First-principles data

Pd in place of one Ti atom 4.7 Å below the Si-terminated C54-TiSi2(111) surface, axes a < b < c by rev-vdW-DF2 (remark: the clean surface is partly reconstructed) => Pd height above the topmost atoms of the clean surface -4.79 Å, Δr(Pd) relative to the lattice site 0.10 Å, d<sub>min</sub>(Pd–Si) 2.53 Å, AIM atomic charge q_Pd -0.63 e, largest host-lattice atomic displacement u<sub>max</sub> 0.16 Å
Pd substituting for one Sc atom at a depth of 0.2 Å in Al/Sc-terminated Al<sub>3</sub>Sc(111) by rev-vdW-DF2 => Pd height above the topmost atoms of the clean surface -0.55 Å, Δr(Pd) relative to the lattice site 0.52 Å, d<sub>min</sub>(Pd–Al) 2.52 Å, AIM atomic charge q_Pd -1.89 e, largest host-lattice atomic displacement u<sub>max</sub> 0.13 Å
Ni/Si-terminated NiSi(111) with one Si atom in the outermost plane replaced by Pd, b < a < c setting by rev-vdW-DF2 => Pd height above the topmost atoms of the clean surface 0.07 Å, Δr(Pd) relative to the lattice site 0.41 Å, d<sub>min</sub>(Pd–Si) 2.41 Å, d<sub>min</sub>(Pd–Ni) 2.53 Å, AIM atomic charge q_Pd -0.36 e, largest host-lattice atomic displacement u<sub>max</sub> 1.07 Å
Pd in place of one Al atom in the top plane of the Al/Ni-terminated NiAl(110) surface by rev-vdW-DF2 => Pd height above the topmost atoms of the clean surface -0.04 Å, Δr(Pd) relative to the lattice site 0.04 Å, d<sub>min</sub>(Pd–Ni) 2.61 Å, d<sub>min</sub>(Pd–Al) 2.78 Å, AIM atomic charge q_Pd -0.59 e, largest host-lattice atomic displacement u<sub>max</sub> 0.12 Å
Mo(110) slab with a single Pd-for-Mo substitution at 4.4 Å depth by rev-vdW-DF2 => Pd height above the topmost atoms of the clean surface -4.39 Å, Δr(Pd) relative to the lattice site 0.02 Å, d<sub>min</sub>(Pd–Mo) 2.76 Å, AIM atomic charge q_Pd -0.81 e, largest host-lattice atomic displacement u<sub>max</sub> 0.05 Å
substitutional Pd on one Al site 2.8 Å below the Al-terminated RuAl(100) surface by rev-vdW-DF2 => Pd height above the topmost atoms of the clean surface -2.79 Å, Δr(Pd) relative to the lattice site 0.02 Å, d<sub>min</sub>(Pd–Ru) 2.61 Å, d<sub>min</sub>(Pd–Al) 2.81 Å, AIM atomic charge q_Pd -0.36 e, largest host-lattice atomic displacement u<sub>max</sub> 0.04 Å